First-principles data

wurtzite AlN with Ga on 8.33% of the cation sites, stress-free, one quasi-random Al44Ga4N48 cell by r2SCAN+rVV10 (remark: this method missed its lab check) -> basal-plane high-frequency permittivity ε∞,11, 3 ∥ c 4.28, out-of-plane optical dielectric constant (parallel to c) 4.46
pair of neutral H and Ni atoms in vacuum, lowest potential curve found, separated-atom asymptote set to zero by scalar-relativistic r2SCAN (remark: not checked against measurements) -> interatomic potential at 0.25 Å 396.8 eV, interatomic potential at 0.3 Å 255.7 eV, interatomic potential at 0.35 Å 169.6 eV, interatomic potential at 0.4 Å 115.5 eV, interatomic potential at 0.45 Å 80.53 eV, interatomic potential at 0.5 Å 57.30 eV
baddeleyite (ZrO2), H_{i}–F_{i} center, charge 0, atom: Zr with 7 O at 2.06 to 2.37 Å and 1 F at 2.35 Å, 2.4 Å from the defect by r2SCAN ΔSCF (remark: such values missed their lab check, which had only other elements) -> ΔEB(Zr 3d) relative to the perfect crystal 0.29 eV, initial-state contribution to the Zr 3d core-level shift relative to the perfect crystal 0.33 eV, ΔEB(Zr 3d) due to final-state effects (vs. the pristine host) -0.04 eV
(2×1)-reconstructed Si0.5Ge0.5(100) surface with each dimer atom terminated by one chlorine atom, etch step (*Ge)SiCl3 + HCl(g) → *GeH + SiCl4(g) (HCl breaking the last Si-Ge back bond; once the site has reacted with 2 HCl), Si site, reactant r(Si-Cl) = 2.03, 2.03, 2.04 Å and r(Si-Ge) = 2.43 Å, rupture of the 2.43 Å bond, A_cell = 1.22 nm² by HSE06-D3(BJ)//r2SCAN+rVV10 (remark: includes the strain of a crowded layer; its k-points omit Γ, so the gap may be too wide; one random arrangement of the alloy) -> theoretical energy gap Eg of the thin slab with its surface states prior to the reaction 2.01 eV, energy of the highest occupied state of the initial slab, referenced to vacuum -6.57 eV, E_LUMO (slab, before reaction, vs. vacuum) -4.56 eV